Calculated properties

crystal, space group, case, method, remark, result, experimental value
InGaZnO4, "P2/m, no. 10", "complex formed by H in an interstitial position and a Ga vacancy defect (H_i–Vac_Ga), ordered cation arrangement, net magnetization 1 μB (q = -1), 0 μB (q = -2)", HISS + one-dimensional multiphonon theory with HSE06 coupling, "one charge is never the lowest (negative U); from an extrapolated curve; near or past the s-wave limit, so it only shows fast capture; depends on where the coupling is taken; such values missed their lab check badly, and real capture can be far faster", "hole trapping cross-section at 300 K, direct multiphonon mechanism, trap charge -2 before capture 1.3e-14 cm²", -
B3 AlAs, -, "complex formed by an As vacancy defect and an Al vacancy defect (Vac_As–Vac_Al), lowest-energy configuration for each charge state", HSE06, not checked against measurements, lowest eigenvalue of the elastic dipole tensor in charge state 0 (positive for lattice expansion) -3.1 eV; second-largest principal component of the elastic dipole tensor for charge state 0 (positive if the defect expands the lattice) 1.4 eV; largest principal value of the elastic dipole tensor in charge state 0 (positive for lattice expansion) 1.4 eV, -
rearranged configuration of a-Si3N4 with surface NH2 and NH after HCl adsorption at 0.9 molecules/nm², -, "removal of one surface atom as NH3(g), 1.16 nm^2 surface supercell", HSE06//r2SCAN+rVV10, "not checked against measurements; a rebuilt layer, which a real surface needn't reach; an upper bound; one patch of a glass that a learned potential made", "removal energy at the easiest site found, with any ligands taken from the surface 2.92 eV", -
O vacancy near the interface of amorphous Al2O3 on bixbyite In2O3(001), -, "5.2 Å into the amorphous Al2O3 from interface 1, total charge 0, reaction: the O vacancy + H2 → 2 H on its cations", HISS, one path at one site in one model; not checked against measurements, initial-state energy relative to the isolated neutral site and gas-phase H2 0.64 eV; energy at the top of the minimum-energy path relative to the unreacted neutral site and isolated H2 1.43 eV; energy change from the isolated neutral site and gaseous H2 to the final state -1.02 eV, -
"(Al, P)-codoped t-Hf0.5Zr0.5O2 (P42/nmc) with dopants on 9.38% and 9.38% of cation sites, respectively", -, "0 GPa, Hf13Zr13Al3P3O64 quasirandom supercell, single configuration", r2SCAN+rVV10, "the tetragonal cell is distorted, and is tetragonal only on average", ECN of P 4.0; average bond length of P 1.555 angstrom; ECN of O 2.8; average bond length of O 1.990 angstrom, -
adsorbed SiF4 on Si-terminated Mo3Si(110), -, -, r2SCAN+rVV10//rev-vdW-DF2, the same calculation in rev-vdW-DF2 missed its lab check on binding energies, harmonic Gibbs free energy of adsorption at 10 Pa and 200 °C 0.80 eV; harmonic Gibbs free energy of adsorption at 10 Pa and 300 °C 1.01 eV; harmonic Gibbs free energy of adsorption at 10 Pa and 400 °C 1.21 eV, -
monoclinic HfO2, -, "P substituting for O (P_O), 3-coordinate O site, mean O–Hf bond length 2.08 Å, spin-only moments 0 μB (charge +7) and 1 μB (charge +6)", DD-r2SCAN, it has rearranged away from the named sites; one charge is never the lowest (negative U); an unsure charge correction, "generalized coordinate change ΔQ, charge states +7/+6 3.86 amu^½ Å; peak atomic displacement for the +7/+6 charge-state pair 0.51 angstrom", -
aqueous equilibrium [GeF3]⁻ + F⁻ ⇌ [GeF4]²⁻, -, -, DLPNO-CCSD(T)/CBS//B3LYP-D4 plus ωB97M-V/SMD solvation with no outer waters, the same calculation in ωB97M-V/SMD missed its lab check; the method's mean absolute error on like measurements is 9.5 log units, binding constant expressed as log10 K at 25 °C -4.1, -
HfZrO4, Pc, "vacancy of O, polar orthorhombic phase, Hf and Zr in alternate (001) planes, charge -1, spin 1/2, on the O site with 2 Hf and 2 Zr at a mean 2.19 Å, about C1 symmetry, nucleus: Zr with 6 O at 2.10 to 2.26 Å, 3.33 Å from the atom with the most spin", r2SCAN on HSE06 geometries, not checked against measurements, CQ(⁹¹Zr) -36.7 MHz, -
surface reaction cyclo[C(CHCH3)CCHCHCH](ads) → cyclo[C(CCH3)CCHCHCH](ads) + H(ads) on NiSi(111) with mixed Ni/Si termination, -, -, harmonic transition-state theory on optB88-vdW//rev-vdW-DF2, the same calculation in rev-vdW-DF2 missed its lab check on barriers, log10 k_fwd (s⁻¹) at 200 °C 3.5; log10 k_fwd (s⁻¹) at 300 °C 5.4; log10 k_fwd (s⁻¹) at 400 °C 6.7; log10 of the backward rate constant in site⁻¹ s⁻¹ at 300 °C and unit coverages 5.1, -
the gas-phase ion-pair formation e⁻ + AlMe2(OiPr) → AlMe2⁺ + OiPr⁻ + e⁻, -, -, r2SCAN-D4//ωB97X-D3(BJ), not checked against measurements, thermochemical threshold at 0 K 9.39 eV, -
hydroxyl-covered monoclinic ZrO2(-111) with a bridging OH density of 4.5 × 10¹⁴ cm⁻², -, "N atom (in C12H33HfN4; bonded to 2 C and Hf, and to Zr of the surface) of reacted Hf(NEtMe)4 (turned into C12H33HfN4 (with H from the slab, on O and Zr)), at a coverage of 0.75/nm²", r2SCAN ΔSCF on r2SCAN+rVV10 geometries, "its lab check passed, but had no case like this; other products may be lower", "EB(N 1s) (adsorbate-free surface E_vac = 0, calibrated to one experimental line) 402.52 eV", -
quartz (SiO2), "P3221, no. 154", "complex formed by an O vacancy defect and Hf substituting for Si (Vac_O–Hf_Si), charge -1, spin 1/2, about C1 symmetry, nucleus: O with 2 Si at 1.59 to 1.68 Å, 3.87 Å from the atom with the most spin", HSE06, "a lower, rearranged state exists", ¹⁷O hyperfine coupling (Axx + Ayy + Azz)/3 -9.35 MHz; electron–nuclear dipolar coupling constant T for ¹⁷O (A∥ = A_iso + 2T) -2.63 MHz; nuclear quadrupole coupling constant of ¹⁷O -4.87 MHz; quadrupolar asymmetry parameter ηQ 0.35; local spin population from Voronoi analysis 0.023 electrons; net s-electron spin within the atom's projector augmented-wave sphere 0.001 electrons, -
Al, "Fm-3m, no. 225", "(243)-oriented surface, stepped surface with (111) terraces, unreconstructed", LDA on rescaled PBEsol geometries, not checked against measurements, specific surface energy 1.13 J/m2, Al (Fm-3m): mean surface energy 0.98 J/m²
"dissociative electron ionisation of an isolated CF3NO molecule giving neutral CF3N, O⁺ and 2 outgoing electrons", -, parent molecule: trifluoronitrosomethane, ωB97M-V//ωB97X-D3(BJ), -, thermochemical threshold at 0 K 18.83 eV, -
nonpolar orthorhombic Pbcn HfO2 co-doped with 6.25 cat.% Y and 3.12 cat.% Ce and charge-compensated by vacancies on 1.56% of the oxygen sites, -, "0 GPa, Hf29Y2CeO63 quasirandom supercell, single configuration", r2SCAN+rVV10, not checked against measurements, energy relative to the polar orthorhombic Pca2_1 phase 93.8 meV per formula unit, -